Calculated properties

Compound & Space group & Case & Theory & Result & experiment \\
\hline
ordered W0.5Mo0.5O3 & #103 & - & DFT-PBEsol & average volume per atom 13.5 A^3/atom & - \\
Ru3PtRh2 & P3m1 & -3% biaxial strain in the (0001) plane, other dimensions held & PET-OMat-S (machine-learned potential) & strain energy 54.90 meV/atom; average in-plane stress (tensile positive) -22.72 GPa & - \\
Ni & - & started as fcc & DFT-PBE & net magnetization 0.66 μB per atom & saturation moment per atom = 0.6 μB (fcc) \\
ordered Ge0.5Si4.5C & #156 & - & DFT (r2SCAN) & calculated E_gap 0.00 eV & - \\